- surface step Rh(chd)* → Rh(cyclo[CH$_2$CHCHCHCHCH])* + H* on the Rh(211) surface, chd: 1,3-cyclohexadiene: harmonic transition-state theory on r²SCAN+rVV10//rev-vdW-DF2 (remark: the same calculation in rev-vdW-DF2 missed its lab check on barriers; an adsorbate's ring lies on the surface, and has nearly left its metal; the slab's lower magnetic state isn't used) log10 of the reverse reaction rate per site in s⁻¹ at unit coverages and 300 °C 5.7
- the reaction Al(N(CH3)2)2(Cp)* → Al(N(CH3)2)(Cp)* + N(CH3)2* on Al-terminated Ni2Al3(10-11): harmonic transition-state theory on rev-vdW-DF2 (remark: this method missed its lab check on barriers) log10 of the reverse reaction rate per site in s⁻¹ at unit coverages and 300 °C 2.7, log10 of the reaction probability per incident gas molecule at 300 °C 0.0
- SiH$_3$Cl* dissociation to SiH$_2$Cl* + H* on the (110) face of Si-terminated Mo$_3$Si carrying 3.7 PF$_3$ per nm², surface cell area 1.35 nm²: harmonic transition-state theory on RPBE//rev-vdW-DF2 (remark: the layer rearranges into a higher form than its reference, and a lower one may exist) log10 of the reverse reaction rate per site in s⁻¹ at unit coverages and 300 °C 9.3, common logarithm of the reaction probability per surface collision from the gas phase at 300 °C, layer blocking not included -7.9
- the reaction Al(CH3)* → Al* + CH3* on Al/Rh-terminated RhAl(110) precovered with 5.9 Al(CH3) per nm², 1.01 nm² cell: harmonic transition-state theory on r²SCAN+rVV10//rev-vdW-DF2 (remark: the same calculation in rev-vdW-DF2 missed its lab check on clean surfaces' barriers; the layer rearranges into a higher form than its reference, and a lower one may exist; the barrier may be too high, as the path starts above the reactants' lowest state; the saddle has no imaginary mode on a rigid slab) log10 of the reverse reaction rate per site in s⁻¹ at unit coverages and 300 °C 10.5
- reaction Ir(MeCp)(chd)* + O* → Ir(cyclo[C(CH2)CHCHCHCH])(chd)* + OH* on Ir(111), chd: 1,3-cyclohexadiene: harmonic transition-state theory on r²SCAN+rVV10//rev-vdW-DF2 (remark: the same calculation in rev-vdW-DF2 missed its lab check on barriers; an adsorbate's ring lies on the surface, and has nearly left its metal) log10 of the reverse reaction rate per site in s⁻¹ at unit coverages and 300 °C -19.1
- the reaction Ru(cymene)* + O* → Ru(cyclo[C(C(CH3)2)CHCHC(CH3)CHCH])* + OH* on Ru(10-11), cymene: p-cymene: harmonic transition-state theory on RPBE//rev-vdW-DF2 (remark: an adsorbate's ring lies on the surface, and has nearly left its metal; the barrier may be too low, as DFT didn't follow the whole path) log10 of the reverse reaction rate per site in s⁻¹ at unit coverages and 300 °C 8.6
- reaction Si2H6* + Cl* → SiH3SiH2* + HCl* on Ni-terminated δ-Ni2Si(100) (axes b < a < c) precovered with 5.7 Cl per nm², surface cell area 1.05 nm²: harmonic transition-state theory on optB88-vdW//rev-vdW-DF2 (remark: the same calculation in rev-vdW-DF2 missed its lab check on clean surfaces' barriers; an adsorbed state may be short-lived; the layer rearranges into a higher form than its reference, and a lower one may exist; an adsorbate has partly split) log10 of the reverse reaction rate per site in s⁻¹ at unit coverages and 300 °C 2.7
- the reaction Al(C2H5)(Cp)* → Al(Cp)* + C2H5* on Al/Ir-terminated IrAl(110): harmonic transition-state theory on rev-vdW-DF2 (remark: this method missed its lab check on barriers; the barrier may be far too high, as the top wasn't joined to the reactant; no saddle, as the path falls straight to the products) log10 of the reverse reaction rate per site in s⁻¹ at unit coverages and 300 °C 4.4
- reaction Ni(Me-amd)2* → Ni(CH3NC(CH3)NCH2)(Me-amd)* + H* on Ni(111), Me-amd: N,N'-dimethylacetamidinate: harmonic transition-state theory on RPBE//rev-vdW-DF2 log10 of the reverse reaction rate per site in s⁻¹ at unit coverages and 300 °C 6.3, log10 of the reaction probability per incident gas molecule at 300 °C -19.5
- reaction AlH(CH3)2* → AlH(CH3)* + CH3* on Al/Ni-terminated NiAl(110) precovered with 3.0 (EtCp) per nm², surface cell area 1.64 nm²: harmonic transition-state theory on optB88-vdW//rev-vdW-DF2 (remark: the same calculation in rev-vdW-DF2 missed its lab check on clean surfaces' barriers; an adsorbed state may be short-lived; the saddle has no imaginary mode on a rigid slab) log10 of the reverse reaction rate per site in s⁻¹ at unit coverages and 300 °C 11.7
- elementary step SiH$_2$Cl$_2$* → SiHCl$_2$* + H* on NiSi(111) (Ni/Si termination, CH$_2$CHCH$_2$ precoverage 1.7 nm⁻²), surface cell area 1.16 nm²: harmonic transition-state theory on RPBE//rev-vdW-DF2 (remark: the saddle is mainly another motion than the bond's breaking) log10 of the reverse reaction rate per site in s⁻¹ at unit coverages and 300 °C -0.7, common logarithm of the reaction probability per surface collision from the gas phase at 300 °C, layer blocking not included -9.1
- AlH$_3$(N(CH$_3$)$_3$)* decomposition to AlH$_3$* and N(CH$_3$)$_3$* over Pt(111): harmonic transition-state theory on RPBE//rev-vdW-DF2 (remark: the path may rise further; it probably has a faster way to split; only an estimate, as no saddle converged; further bonds break past the saddle) log10 of the reverse reaction rate per site in s⁻¹ at unit coverages and 300 °C -7.5, log10 of the reaction probability per incident gas molecule at 300 °C -9.6
- SiH$_2$I$_2$(ads) → SiHI$_2$(ads) + H(ads) on WSi$_2$(112) (tetragonal, Si termination, O precoverage 12.9 nm⁻²), surface cell area 1.24 nm²: harmonic transition-state theory on RPBE//rev-vdW-DF2 (remark: the surface itself rearranges; may include a further rebuilding of the surface) log10 of the reverse reaction rate per site in s⁻¹ at unit coverages and 300 °C -0.2, common logarithm of the reaction probability per surface collision from the gas phase at 300 °C, layer blocking not included -19.1
- cleavage of one Cl atom from adsorbed SiCl$_3$I to form SiCl$_2$I* and Cl* on the Sc/Si termination of ScSi(010) (axes chosen so that c < a < b): harmonic transition-state theory on rev-vdW-DF2 (remark: this method missed its lab check on barriers; it probably has a faster way to split; only an estimate, as no saddle converged; a reactant or product has no intact minimum) log10 of the reverse reaction rate per site in s⁻¹ at unit coverages and 300 °C -24.2
- the reaction Si2H6* → 2 SiH3* on Co/Si-terminated CoSi(100) precovered with 3.2 Me-amd per nm², 1.56 nm² cell, Me-amd: N,N'-dimethylacetamidinate: harmonic transition-state theory on optB88-vdW//rev-vdW-DF2 (remark: the same calculation in rev-vdW-DF2 missed its lab check on clean surfaces' barriers; the layer has a lower arrangement that the search missed; the saddle has no imaginary mode on a rigid slab) log10 of the reverse reaction rate per site in s⁻¹ at unit coverages and 300 °C 2.4, common logarithm of the reaction probability per surface collision from the gas phase at 300 °C, layer blocking not included -1.4
- reaction MoCp(CO)2(NO)* → Mo(cyclo[CCHCHCHCH])(CO)2(NO)* + H* on Mo(321): harmonic transition-state theory on optB88-vdW//rev-vdW-DF2 (remark: the same calculation in rev-vdW-DF2 missed its lab check on barriers; an adsorbate's ring lies on the surface, and has nearly left its metal; it probably has a faster way to split) log10 of the reverse reaction rate per site in s⁻¹ at unit coverages and 300 °C -2.2
- cleavage of CH$_2$C* into CHC* and H* on the Al/Cu-terminated (101) surface of θ-phase CuAl$_2$: harmonic transition-state theory on optB88-vdW//rev-vdW-DF2 (remark: the same calculation in rev-vdW-DF2 missed its lab check on barriers) log10 of the reverse reaction rate per site in s⁻¹ at unit coverages and 300 °C 6.3
- Si$_3$H$_8$* + I* → SiH$_3$SiH$_2$SiH$_2$* + HI* on Si-terminated TaSi$_2$(10$\bar{1}$2) with an I precoverage of 6.5 per nm², surface cell area 1.53 nm²: harmonic transition-state theory on rev-vdW-DF2 (remark: this method missed its lab check on clean surfaces' barriers; the surface itself rearranges; an adsorbed state may be short-lived; the barrier may be too high, as the path starts above the reactants' lowest state; the layer rearranges into a higher form than its reference, and a lower one may exist; the search may have missed a lower arrangement of the layer; a lower path, on which other bonds change too, may exist) log10 of the reverse reaction rate per site in s⁻¹ at unit coverages and 300 °C 1.2
- the reaction Ta(NH2)I3* → Ta(NH)I3* + H* on N-terminated ε-TaN(10-11): harmonic transition-state theory on optB88-vdW//rev-vdW-DF2 (remark: the same calculation in rev-vdW-DF2 missed its lab check on barriers; a pose with a barely broken bond is lower; the barrier may be far too high, as the path may not begin at the reactant's lowest pose; no saddle was found on the path; further bonds break past the saddle) log10 of the reverse reaction rate per site in s⁻¹ at unit coverages and 300 °C 5.1
- dissociation of Si(CH$_3$)$_3$(OC(CH$_3$)(CHC(CH$_3$)(O)))* into Si(CH$_3$)$_2$(OC(CH$_3$)(CHC(CH$_3$)(O)))* and CH$_3$* on Co(0001): harmonic transition-state theory on r²SCAN+rVV10//rev-vdW-DF2 (remark: the same calculation in rev-vdW-DF2 missed its lab check on barriers; its magnetic state may differ from rev-vdW-DF2's; DFT didn't follow the whole path) log10 of the reverse reaction rate per site in s⁻¹ at unit coverages and 300 °C -1.0
- the reaction SiHCl3* → SiHCl2* + Cl* on Ru/Si-terminated CsCl-type RuSi(110) precovered with 16.5 Ru per nm², 0.97 nm² cell: harmonic transition-state theory on r²SCAN+rVV10//rev-vdW-DF2 (remark: the same calculation in rev-vdW-DF2 missed its lab check on clean surfaces' barriers; the surface itself rearranges; the program warned about an electronic state; an adsorbed state may be short-lived; the saddle is mainly another motion than the bond's breaking; further bonds break past the saddle) log10 of the reverse reaction rate per site in s⁻¹ at unit coverages and 300 °C -14.1
- elementary step Mo(NH)I* → MoI* + NH* on the Mo/N termination of β-Mo$_2$N(001): harmonic transition-state theory on rev-vdW-DF2 (remark: this method missed its lab check on barriers; a lower path, on which other bonds change too, may exist) log10 of the reverse reaction rate per site in s⁻¹ at unit coverages and 300 °C 6.0
- reaction MoCp2* → Mo(Cp)* + (Cp)* on Si-terminated hexagonal MoSi2(10-11): harmonic transition-state theory on RPBE//rev-vdW-DF2 log10 of the reverse reaction rate per site in s⁻¹ at unit coverages and 300 °C 0.1
- AlBrCl3* → AlCl3* + Br* on the Al-terminated D0₂₃ ZrAl3(110) surface: harmonic transition-state theory on RPBE//rev-vdW-DF2 (remark: no saddle, as the path falls straight to the products; a reactant or product has no intact minimum) log10 of the reverse reaction rate per site in s⁻¹ at unit coverages and 300 °C 6.2
- dissociation of adsorbed SiClI$_3$ into adsorbed SiI$_3$ and adsorbed Cl on the Si-terminated (021) surface of C49-TiSi$_2$ (indexed with a < c < b): harmonic transition-state theory on rev-vdW-DF2 (remark: this method missed its lab check on barriers; the surface itself rearranges; an adsorbate has partly split; the path may rise further; only an estimate, as no saddle converged; further bonds break past the saddle) log10 of the reverse reaction rate per site in s⁻¹ at unit coverages and 300 °C -4.1
- reaction Al(N(CH3)2)2(Cp)* → Al(N(CH3)2)(Cp)* + N(CH3)2* on Al/Cu-terminated η2-CuAl(001) (axes b < c < a): harmonic transition-state theory on rev-vdW-DF2 (remark: this method missed its lab check on barriers) log10 of the reverse reaction rate per site in s⁻¹ at unit coverages and 300 °C 8.5, log10 of the reaction probability per incident gas molecule at 300 °C 0.0
- SiH$_2$Cl$_2$* dissociation to SiH$_2$Cl* + Cl* on the (111) face of Si-terminated NiSi$_2$ carrying 1.7 PF$_3$ per nm², surface cell area 1.15 nm²: harmonic transition-state theory on RPBE//rev-vdW-DF2 (remark: an adsorbed state may be short-lived; only an estimate, as no saddle converged) log10 of the reverse reaction rate per site in s⁻¹ at unit coverages and 300 °C -2.6
- the reaction N2* → 2 N* on Si-terminated CoSi2(111) precovered with 16.1 Si per nm², 1.12 nm² cell: harmonic transition-state theory on r²SCAN+rVV10//rev-vdW-DF2 (remark: the same calculation in rev-vdW-DF2 missed its lab check on clean surfaces' barriers; the surface itself rearranges; the products may have a lower form, or attract) log10 of the reverse reaction rate per site in s⁻¹ at unit coverages and 300 °C 2.0
- reaction Ti(cyclo[CCHCHCHCH])(CH3)2(Cp)* → Ti(CH3)2(Cp)* + cyclo[CCHCHCHCH]* on Si-terminated TiSi(210) (axes b < c < a): harmonic transition-state theory on rev-vdW-DF2 (remark: this method missed its lab check on barriers) log10 of the reverse reaction rate per site in s⁻¹ at unit coverages and 300 °C -1.6
- Si$_2$Cl$_6$* → SiCl$_2$SiCl$_3$* + Cl* on Si-terminated IrSi(011) (b < a < c) with 10.2 P nm⁻² preadsorbed, surface cell area 1.57 nm²: harmonic transition-state theory on RPBE//rev-vdW-DF2 (remark: the surface itself rearranges; the layer rearranges into a higher form than its reference, and a lower one may exist; an adsorbed state may be short-lived; the saddle has no imaginary mode on a rigid slab; DFT didn't follow the whole path) log10 of the reverse reaction rate per site in s⁻¹ at unit coverages and 300 °C 6.5
- the reaction SiH4* + F* → SiH3* + HF* on Si-terminated NbSi2(10-12) precovered with 16.3 F per nm², 1.53 nm² cell: harmonic transition-state theory on r²SCAN+rVV10//rev-vdW-DF2 (remark: the same calculation in rev-vdW-DF2 missed its lab check on clean surfaces' barriers; the surface itself rearranges; the layer rearranges into a higher form than its reference, and a lower one may exist; the layer has a lower arrangement that the search missed; may include a further rebuilding of the surface; only an estimate, as no saddle converged) log10 of the reverse reaction rate per site in s⁻¹ at unit coverages and 300 °C 1.2